Computed values

1. As dangling bond (backed by one Al, one Ga and one In) with added OH near the interface of Al2O3 on As-terminated In0.5Ga0.5As(001), within In<sub>0.5</sub>Ga<sub>0.5</sub>As at 0.8 Å from interface 2, formed by Al<sub>2</sub>O<sub>3</sub> and the lower In<sub>0.5</sub>Ga<sub>0.5</sub>As(001) surface terminated by arsenic: DFT (r2SCAN) (remark: one site in one model; shallow levels aren't counted; a lower structure may be missing; the passivant doesn't stay bonded at the defect; the defect moves or rebonds away from this site) charge state stable throughout the band gap of In<sub>0.5</sub>Ga<sub>0.5</sub>As -1 e